* TaB2 (space group P6/mmm), O trapped at a vacancy of B, O next to 1 B: DFT-r2SCAN (remark: the real crystal is probably full of vacancies, unlike this ideal one) vibrational energy ħω of O in the fixed host (lowest of three modes) 49 meV, vibrational energy ħω of O in the fixed host (middle of three modes) 69 meV, vibrational energy ħω of O in the fixed host (highest of three modes) 89 meV